Within DFT-r2SCAN, tetragonal CaPdAuSi2 (I-4m2, #119) is found to have a (ρλ)_max (worst transport axis) of 13.7 ×10⁻¹⁶ Ω m². Within DFT-r2SCAN, rhombohedral Pt2ZnGa4 (R-3m, #166) is found to have a (ρλ)_max (worst transport axis) of 21.2 ×10⁻¹⁶ Ω m². Within DFT-r2SCAN, rhombohedral Mg3Zn7Al2 (R-3m, #166) is found to have a (ρλ)_max (worst transport axis) of 15.1 ×10⁻¹⁶ Ω m². Within DFT-r2SCAN, HfP2 (I4/mcm) is found to have a (ρλ)_max (worst transport axis) of 39.7 ×10⁻¹⁶ Ω m². MgHf4InC2 (P-6m2) was studied in DFT-r2SCAN, where its (ρλ)_max (worst transport axis) equals 70.6 ×10⁻¹⁶ Ω m². Within DFT-r2SCAN, Sc2Pd2Al (Immm) is found to have a (ρλ)_max (worst transport axis) of 39.8 ×10⁻¹⁶ Ω m². Within DFT-r2SCAN, hcp Ag (P63/mmc) is found to have a (ρλ)_max (worst transport axis) of 8.72 ×10⁻¹⁶ Ω m². Within DFT-r2SCAN, orthorhombic BaPt2Ga5 (Immm, #71) is found to have a (ρλ)_max (worst transport axis) of 25.5 ×10⁻¹⁶ Ω m². La8RuRh2Pd (P2/m) was studied in DFT-r2SCAN, where its (ρλ)_max (worst transport axis) equals 28.2 ×10⁻¹⁶ Ω m². hexagonal Hf3NiPdAuAl3 (P-6, #174) was studied in DFT-r2SCAN, where its (ρλ)_max (worst transport axis) equals 219 ×10⁻¹⁶ Ω m². hexagonal Mg5Pd3Ag (P6_3/mcm, #193) was studied in DFT-r2SCAN, where its (ρλ)_max (worst transport axis) equals 11.7 ×10⁻¹⁶ Ω m². tetragonal PdTl2 (I4/mcm, #140) was studied in DFT-r2SCAN, where its (ρλ)_max (worst transport axis) equals 18.6 ×10⁻¹⁶ Ω m².